DFT results

| Formula | Case | Theory | Remark | Desorption energy of the etch product [eV] |
|---|---|---|---|---|
| fluorinated anatase TiO2(101), with 10.3 F per nm² | reaction Ti(acac)2* + 2 F* → Ti vacancy + TiF2(acac)2(g) at a top Ti atom (originally bonded to 4 O and 2 F), 1.16 nm² cell | ωB97M-V//r2SCAN+rVV10 | not checked against measurements; crowded by its periodic images | 3.42 |
| clean (010) facet of β-Ga2O3 | reaction GaCl3(py)* + 3 H* (on O) → Ga vacancy holding 3 H + GaCl3(py)(g) (py = pyridine) at a top Ga atom (originally bonded to 3 O), 1.37 nm² slab cell | ωB97M-V//r2SCAN+rVV10 | not checked against measurements; a state may be metastable; the surface is metastable, as it has a lower form | 3.10 |
| (10-14) surface of NiCl2 | reaction Ni(dmpe)* + 2 Cl* → Ni vacancy + NiCl2(dmpe)(g) (dmpe = 1,2-bis(dimethylphosphino)ethane) at a top Ni atom (originally bonded to 5 Cl), 1.44 nm² slab cell | r2SCAN+rVV10 | not checked against measurements; another spin state is close in energy | 3.04 |
| (111) surface of CdF2 | reaction Cd(CH3)2* → Cd vacancy + Cd(CH3)2(g) at a top Cd atom (originally bonded to 7 F), 1.50 nm² slab cell | ωB97M-V//r2SCAN+rVV10 | not checked against measurements; a state may be metastable | 1.00 |
| a-HfO2 with 6.7 F/nm² | reaction Hf(NH3)2* + 4 F* → Hf vacancy + HfF4(NH3)2(g) at a top Hf atom (originally bonded to 5 F and 1 O), 1.19 nm² slab cell | r2SCAN+rVV10 | not checked against measurements; a state may be metastable; one patch of a glass that a learned potential made; the surface is metastable, as it has a lower form | 4.45 |
| fluorinated w-ZnO(10-10) (11.9 F/nm²) | reaction Zn(OH)2* → Zn vacancy + Zn(OH)2(g) at a top Zn atom (originally bonded to 4 F and 1 O), 1.34 nm² slab cell | rev-vdW-DF2//r2SCAN+rVV10 | not checked against measurements; the surface is metastable, as it has a lower form | 2.74 |
| β-ZrF4 (100) facet | reaction Zr(acac)* + 3 F* → Zr vacancy + ZrF3(acac)(g) at a top Zr atom (originally bonded to 6 F), 1.54 nm² slab cell | ωB97M-V//r2SCAN+rVV10 | not checked against measurements | 4.38 |
| GaF3 (01-12) with one GaF3 unit added | reaction Ga(acac)* + 2 F* → GaF2(acac)(g) at the added Ga atom (originally bonded to 6 F), 2.01 nm² slab cell | r2SCAN+rVV10 | not checked against measurements | 2.81 |
| (111) surface of SrF2 | reaction Sr(C2H5)* + F* → Sr vacancy + SrF(C2H5)(g) at a top Sr atom (originally bonded to 7 F), 1.29 nm² slab cell | rev-vdW-DF2//r2SCAN+rVV10 | not checked against measurements | 5.78 |
| fluorinated α-Al2O3(0001), θ(F) = 15.3 nm⁻² | reaction Al(C2H5)2* + F* → Al vacancy + AlF(C2H5)2(g) at a top Al atom (originally bonded to 3 O and 3 F), 1.37 nm² slab cell | rev-vdW-DF2//r2SCAN+rVV10 | not checked against measurements | 1.28 |
| ScF3(100) at its fivefold site | reaction Sc(CH3)* + 2 F* → Sc vacancy + ScF2(CH3)(g) at a top Sc atom (originally bonded to 5 F), 1.62 nm² cell | ωB97M-V//r2SCAN+rVV10 | not checked against measurements; a state may be metastable; the vacancy's form may be peculiar to r2SCAN+rVV10 | 5.18 |
| amorphous AlF3 | reaction Al(HCOO)2* + F* → Al vacancy + AlF(HCOO)2(g) at a top Al atom (originally bonded to 5 F), 1.39 nm² cell | rev-vdW-DF2//r2SCAN+rVV10 | not checked against measurements; a state may be metastable; one site of one small amorphous model | 3.60 |